MACE-MPA-0 (machine-learned potential) run on hexagonal CdSnSr [P63mc] (remark: without LO-TO splitting) finished: ω_max(Γ) = 136 cm-1